Calculated properties

[harmonic transition-state theory on rev-vdW-DF2] (CH₃)₃CNH₂* dissociation to CH₃C(CH₂)(CH₃)NH₂* + H* on NH/Mo(110) with 10.7 NH species/nm², in-plane cell area 1.12 nm² (remark: this method missed its lab check on clean surfaces' barriers; may be too fast, as any rise to the separated fragments isn't counted): decadic logarithm of the forward rate coefficient in s⁻¹ at 200 °C = 0.9, decadic logarithm of the forward rate coefficient in s⁻¹ at 300 °C = 2.8, decadic logarithm of the forward rate coefficient in s⁻¹ at 400 °C = 4.2, log₁₀ of the reaction probability per gas-surface collision at 300 °C, without blocking by the layer = -9.9
[harmonic transition-state theory on r2SCAN+rVV10//rev-vdW-DF2] reaction SiC(CH3)(CHC(CH3)(O))(O)* → acac* + Si* on Rh(100), acac: acetylacetonate (remark: the same calculation in rev-vdW-DF2 missed its lab check on barriers): decadic logarithm of the forward rate coefficient in s⁻¹ at 200 °C = 11.4, decadic logarithm of the forward rate coefficient in s⁻¹ at 300 °C = 11.7, decadic logarithm of the forward rate coefficient in s⁻¹ at 400 °C = 11.8, log10 kb (s⁻¹ per site, unit coverages) at 300 °C = -1.1
[harmonic transition-state theory on RPBE//rev-vdW-DF2] dissociation of Ru(acac)3* into Ru(acac)2* and acac* on Ru(101̄5) with 10.6 preadsorbed B atoms per nm², 1.69 nm² cell, acac: acetylacetonate (remark: the surface itself rearranges; the program warned about an electronic state; the search may have missed a lower arrangement of the layer; DFT didn't follow the whole path; may be too fast, as any rise to the separated fragments isn't counted): decadic logarithm of the forward rate coefficient in s⁻¹ at 200 °C = 5.3, decadic logarithm of the forward rate coefficient in s⁻¹ at 300 °C = 6.8, decadic logarithm of the forward rate coefficient in s⁻¹ at 400 °C = 7.9
[harmonic transition-state theory on RPBE//rev-vdW-DF2] the reaction HCHO* → HCO* + H* on Ir(111) precovered with 7.8 CO per nm², 1.03 nm² cell (remark: the layer rearranges into a higher form than its reference, and a lower one may exist; the saddle is mainly another motion than the bond's breaking; the reactant is unbound in this method, so this means little): decadic logarithm of the forward rate coefficient in s⁻¹ at 200 °C = 10.7, decadic logarithm of the forward rate coefficient in s⁻¹ at 300 °C = 11.1, decadic logarithm of the forward rate coefficient in s⁻¹ at 400 °C = 11.3
[harmonic transition-state theory on optB88-vdW//rev-vdW-DF2] reaction Ru(Me-amd)(CO)2* → Ru(Me-amd)(CO)* + CO* on Al/Ru-terminated RuAl(110), Me-amd: N,N'-dimethylacetamidinate (remark: the same calculation in rev-vdW-DF2 missed its lab check on barriers; an earlier saddle may be higher): decadic logarithm of the forward rate coefficient in s⁻¹ at 200 °C = 8.3, decadic logarithm of the forward rate coefficient in s⁻¹ at 300 °C = 8.9, decadic logarithm of the forward rate coefficient in s⁻¹ at 400 °C = 9.4, log10 kb (s⁻¹ per site, unit coverages) at 300 °C = 8.0